DFT-r2SCAN gives ordered Ge<sub>0.5</sub>Si<sub>0.5</sub>O<sub>2</sub> (Cmmm, orthorhombic) (+2.25% shear deformation between [001] and [100]) a calculated band-gap energy of 4.05 eV.

DFT-PBE gives hexagonal HfB<sub>2</sub> (remark: without LO-TO splitting) a highest optical phonon frequency at Γ of 801 cm⁻¹.